Computed values

Cu6MnO8 (space group Fm-3m) | PBE+U | magnetic moment: 0.18 Bohr magnetons per atom